OH-terminated α-cristobalite SiO<sub>2</sub>(101), 4.9 single SiOH/nm², reaction O-Ni(acac)* + N2H4 → O-Ni(NHNH2)* + Hacac (co-reactant's ligand exchange; following O-H* + Ni(acac)2 → O-Ni(acac)* + Hacac; the grafted Ni is bonded to one O and one OH of the surface), 1.63 nm² surface cell
functional: r²SCAN+rVV10
zero-point correction to the activation barrier (from the adsorbed state): -0.20 eV
zero-point correction to the transition-state energy (relative to the separated reactants): -0.04 eV
zero-point correction to the adsorption energy before reaction: 0.16 eV
zero-point correction to the reaction energy (from the separated reactants to the separated products): 0.04 eV